Calculated properties

pyridine adsorbed on amorphous Ta2O5 with 4.7 OH per nm², coverage 0.79 × 10¹⁴ cm⁻², molecular state | rev-vdW-DF2//r2SCAN+rVV10 (remark: not checked against measurements; distant slab atoms move, so it may depend on the cell's size; one small patch, and a learned potential made the glass; the surface is metastable, as it has a lower form) | adsorbate binding energy Eb (more negative = stronger binding) -1.37 eV
reaction HfH(Cp)* → HfH* + (Cp)* on Hf/N-terminated HfN(100) | rev-vdW-DF2 (remark: this method puts whole depositions too far uphill) | reaction energy with each species adsorbed separately 1.29 eV
interstitial C close to the interfaces between SiO₂ and both polar basal faces of 4H-SiC (model 3), a-SiO₂ on 4H-SiC(0001), Si face, interface 1, 4.8 Å into the SiO₂, neighbours 1 O, 1 Si at q = +2, 1 O, 2 Si at q = -2 | DFT-HSE06 (remark: one site in one model; its depth differs with its charge) | total spin magnetic moment (q = -1) 1 μ_B | nearest-neighbor distance of the C atom, to O, charge state -1 1.318 Å | IAO-based partial atomic charge on C at total charge -1 -0.51 e | maximum on-site spin moment from Hirshfeld partitioning, on C, charge state -1 0.45 μ_B
bare Mo(110), C atom (bonded to H and 2 C, and to 2 Mo of the surface; one of 2 alike) of intact adsorbed Ru(acac)3, coverage 0.65 per nm² | PBEsol ΔSCF on r2SCAN+rVV10 geometries (remark: not checked against measurements; partly dissociated, with a bond stretched by over 18%; at best metastable, as a reacted form is lower) | shift in C 1s core ionisation energy (binding energy plus adsorbate-free surface work function) relative to carbon attached to 4 H in CH₄ gas -1.60 eV
a-In-Ga-O (cation ratio In:Ga = 1:2), O atom (bonded to 3 Ga at 1.84 to 1.89 Å), defect-free, melt-quenched sample 3 | HSE06 on r2SCAN geometries (remark: such values missed their lab check; a learned potential made the glass) | ¹⁷O quadrupole coupling C_Q (eQV_zz/h) 6.66 MHz
silicon-doped wurtzite Al₀.₇₅Sc₀.₂₅N (6.25% of the cation sites) with 2.08% compensating cation vacancies, (0001) epitaxial film, biaxial strain of +3%, alloy modelled by one Al₃₂Sc₁₂Si₃N₄₈ SQS, spatially uniform P reversal passing through hexagonal BN-like layers | r2SCAN+rVV10 | mean anion shift relative to the cation sublattice 0.901 Å | average dynamical charge per anion along the switching path -3.12 e
GaN(10-10) passivated with one NH₂ group on every outermost Ga and one H atom on every outermost N, band of the Ga-N stretch of NH2 bonded to Ga (2 modes per cell) at the reacting site before the step N-H* + SiMe3(NMe2) → N-SiMe3* + HNMe2, simulation cell of 1.0 nm² | r2SCAN+rVV10 (remark: not checked against measurements) | infrared band strength per cell for out-of-plane polarisation 34 km/mol
θ-Al2O3 in C2/m, Ga on Al's site next to a vacancy of O, charge -1, spin 1/2, on the Al site with 4 O at a mean 1.77 Å and the O site with 3 Al at a mean 1.79 Å, about C1 symmetry, nucleus: O with 3 Al at 1.88 to 1.94 Å and 1 Ga at 1.99 Å, 4.54 Å from the atom with the most spin | DFT-HSE06 | smallest-magnitude principal value of the ¹⁷O hyperfine tensor -60.0 MHz | ¹⁷O principal hyperfine coupling constant (middle by magnitude) -60.2 MHz | principal component of A(¹⁷O) with the largest absolute value -79.6 MHz | A_iso^core(¹⁷O) 4.21 MHz
4H-SiC, Mg–P defect pair (Mg_Si–P_C), lowest-energy configuration for each charge state | DFT-HSE06 (remark: the spin is unsure; not checked against measurements) | lowest principal value of the elastic dipole tensor for q = +1, EF = E_VBM (positive = expansive) 14.3 eV | middle eigenvalue of the elastic dipole tensor, charge state +1, EF at the valence band maximum (positive for lattice expansion) 29.0 eV | P1 in the +1 charge state for EF = Ev (elastic dipole principal values ordered P1 ≥ P2 ≥ P3, positive for dilatation of the crystal) 31.1 eV
ordered Hf₀.₅Zr₀.₅O₂ in Pc, La substitutional on Zr (La_Zr), net spin moment: 3 μB for charge +2, 2 μB for charge +1 | DFT-r2SCAN (remark: the same atoms are lower as another defect; the spin is unsure; one charge would lose its carrier to a band; such energies were too low in their lab check) | Eem for electron capture at q = +2 (vertical, if radiative) 3.75 eV
dissociation of adsorbed MoI₄ into adsorbed MoI₃ and I on the Cl-covered, Si-terminated Mo₃Si(110) surface (7.4 Cl nm⁻²), A = 1.35 nm² | harmonic transition-state theory on rev-vdW-DF2 (remark: this method missed its lab check on clean surfaces' barriers; the layer rearranges into a higher form than its reference, and a lower one may exist; any barrier to entering the layer is left out; may be too fast, as any rise to the separated fragments isn't counted) | log₁₀ of the reaction probability per gas-surface collision at 300 °C, without blocking by the layer -0.1
α-cristobalite SiO2(101) with 4.9 single silanols per nm², surface O atom (bonded to Si, and to V of the adsorbate; 0.3 Å below the adsorbate-free surface's top heavy atom) beside the adsorbed product of the step O-H* + VO(OiPr)3 → O-V(OH)(OiPr)3*, coverage 0.61 per nm² | PBEsol ΔSCF on r2SCAN+rVV10 geometries (remark: its lab check passed, but had no case like this; the product may have lower forms) | EB(O 1s) (adsorbate-free surface E_vac = 0, calibrated to one experimental line) 536.68 eV | binding energy offset of the oxygen 1s photoemission peak from the substrate's own peak -1.27 eV
a-HfO₂-coated a-SiO₂, interstitial O (charge 0; 0.7 Å into the amorphous SiO2 from the interface; nearest its centre are O at 0.0 Å, Si at 1.6 Å and Hf at 2.0 Å) in a stack | PBEsol on HSE06 geometries (remark: atoms' shifts narrowly missed their lab check; one small model of the interface; includes a wider rearrangement of the stack; atoms move off their sites) | initial-state O 1s binding energy shift due to the defect, for a single atom 3.1 Å from the defect centre -0.09 eV | initial-state O 1s binding energy shift due to the defect, for a single atom 3.2 Å from the defect centre -0.08 eV | initial-state Si 2p binding energy shift due to the defect, for a single atom 3.3 Å from the defect centre -0.07 eV | initial-state O 1s binding energy shift due to the defect, for a single atom 3.4 Å from the defect centre -0.07 eV | initial-state O 1s binding energy shift due to the defect, for a single atom 3.6 Å from the defect centre -0.06 eV | initial-state Hf 4f binding energy shift due to the defect, for a single atom 3.7 Å from the defect centre -0.09 eV
rhombohedral LaAlO₃, La vacancy (V_La), net spin moment: 5 μB for charge +2, 4 μB for charge +1 | HSE06 + one-dimensional multiphonon theory (remark: a real capture probably passes through an excited state; from an extrapolated curve; such values missed their lab check badly, and real capture can be far faster) | direct nonradiative multiphonon hole capture cross section at T = 300 K, initial charge state +1 3.8e-19 cm² | direct nonradiative multiphonon hole capture cross section at T = 150 K, initial charge state +1 6.7e-21 cm² | direct nonradiative multiphonon hole capture cross section at T = 450 K, initial charge state +1 2.3e-18 cm² | direct multiphonon hole capture coefficient at 300 K for the defect in charge state +1 2.7e-12 cm³/s | local Arrhenius activation energy of the cross-section for capturing a hole at charge +1, near 300 K 0.13 eV
near-interface O_i at the GaN(0001)/Al₂O₃ interface, 5.9 Å into the GaN from interface 1, the Ga face, (0001), of GaN against Al2O3, bonded to 4 Ga at charge +2, bonded to 3 Ga + 1 N at charge 0, Fermi level at the VBM of GaN, against O2 molecules | DFT-r2SCAN (remark: one site in one model; not checked against measurements) | formation energy of the defect with charge q = 0 1.75 eV
rutile SnO2 in P42/mnm, interstitial Li, charge +1, no free-carrier scattering, 1e20 defects/cm³, averaged over directions | r2SCAN + T-matrix and Boltzmann transport (remark: this method missed its lab check on dopants that give free carriers; the defect's scattering is probably a little low) | lattice contribution to the thermal conductivity at 200 K 62.5 W m⁻¹ K⁻¹ | lattice contribution to the thermal conductivity at 400 K 29.3 W m⁻¹ K⁻¹ | lattice contribution to the thermal conductivity at 600 K 19.1 W m⁻¹ K⁻¹
a-Al₂O₃-coated a-InGaZn₄O₇, Zn atom (bonded to 3 O at 2.03 to 2.10 Å and 1 C at 2.05 Å; bonded to the added C; 1.1 Å into the amorphous InGaZn4O7 from the interface) at C on O's site with added H (charge -1; 1.6 Å into the amorphous InGaZn4O7 from the interface) in a stack | DFT-HSE06 (remark: one small model of the interface) | zinc partial atomic charge (IAO scheme, ground state) 1.47 e
N_O-H complex near the a-HfO₂/a-In₃GaZn₂O₈ interface, a-In₃GaZn₂O₈ side of interface 1, d = 6.4 Å | HISS (remark: one site in one model; a metastable level in HSE06; the passivant doesn't stay bonded at the defect; includes a wider rearrangement of the stack; its depth differs with its charge; the same calculation in HSE06 missed its lab check) | (+6/+5) charge transition level above the VBM of amorphous In₃GaZn₂O₈ 1.40 eV
Zr₂Al₂O₇ (amorphous), one triplet O2 molecule, most stable location in one simulation box, center-to-nearest-atom distance in undisturbed glass: 2.23 Å, shortest O···O contact: 2.29 Å | r2SCAN+rVV10 (remark: not checked against measurements; a learned potential made the glass; bonds of the glass change; the search can miss sites where the gas takes an electron or reacts) | energy of solution from the gas phase (negative if energetically favourable) 0.77 eV | zero-point energy correction to the solution energy 0.05 eV
the aqueous cleavage of the Si-N bond of Si(CH3)(OH)2-NHSiH3 (a cluster model of SiCN) by F⁻ with NH4⁺, 3 further explicit waters, etchant at 1 mol/L, its parts already together, associative path | ωB97M-V/SMD//B3LYP-D4 (remark: this method missed its lab check; ωB97M-V's Si-N barriers are far below those from measured etch rates) | Gibbs free energy barrier at 25 °C (largest rise from the reactants or any preceding minimum) 59.6 kJ mol⁻¹ | log10(k_Eyring/s⁻¹) per bond at 25 °C with 1 mol/L pre-associated etchant 2.4
β-Si3N4(0001) with 6.0 NH2 and 6.0 NH per nm², gain peak (mostly the bend of NH bonded to Hf and Si) in the infrared difference spectrum (after less before, reacting groups only, field normal to the surface, 20 cm-1 line width) of the step N-Hf(NH2)(NEtMe)2* + NH3 → N-Hf(NH2)2(NEtMe)* + HNEtMe (earlier: Hf(NEtMe)4 binds at N-H and loses NEtMe as HNEtMe, then NH3 replaces the grafted group's NEtMe with NH2, releasing HNEtMe), 1.5 nm² cell | r2SCAN+rVV10 (remark: not checked against measurements; the product may have lower forms) | IR intensity gain per cell, expressed as a single line of equal peak height 79 km/mol
a-In₂O₃, In atom (bonded to 4 O; 3.09 Å from the defect) at interstitial H (charge +1; as a hydroxyl; nearest metals In at 2.6 Å, In at 2.7 Å, In at 3.1 Å, In at 3.3 Å and In at 3.4 Å) | DFT-r2SCAN (remark: not checked against measurements; a learned potential made the glass; includes a lasting rearrangement of the glass; without the cell's charged background, about 0.2 eV higher per unit of positive charge; with the core hole its sign may differ) | initial-state chemical shift of the In 1s binding energy from its mean in the defect-free film 0.21 eV | initial-state In 1s core-level binding energy shift relative to the same atom in the defect-free structure -0.13 eV
the reaction SiHCl2* → SiCl2* + H* on Si-terminated HfSi(210) (axes b < c < a) | r2SCAN+rVV10//rev-vdW-DF2 (remark: the same calculation in rev-vdW-DF2 missed its lab check) | activation energy from the adsorbed reactant 0.58 eV
Ag in Fm-3m, solute Ru atoms | optB86b-vdW on r2SCAN geometries (remark: the same calculation in r2SCAN missed its lab check on differences between solutes) | activation energy for vacancy-mediated diffusion at equilibrium, referenced to the most stable site 2.22 eV